Task: estimate the r2SCAN on HSE06 geometries result for a P-for-Si substitution neighboring the Si vacancy in beta-SiC (3C polytype, charge -1, spin 1, about Cs symmetry, nucleus: P with 4 C at 1.70 to 1.85 Å, part of the defect, 3.71 Å from the atom with the most spin) (remark: the isotropic part lacks core polarization).
Answer: isotropic ³¹P hyperfine coupling constant 0.17 MHz and dipolar ³¹P hyperfine coupling T (A∥ = A_iso + 2T) 0.57 MHz

Task: estimate the DD-PBE0 on HSE06 geometries result for a Mn-for-Ga substitution in GaP (charge 0, spin 2, about C3v symmetry, nucleus: P with 4 Ga at 2.35 to 2.36 Å, 5.95 Å from the atom with the most spin, mean of 6 alike) (remark: the isotropic part lacks core polarization).
Answer: isotropic ³¹P hyperfine coupling constant 5.81 MHz and dipolar ³¹P hyperfine coupling T (A∥ = A_iso + 2T) 0.68 MHz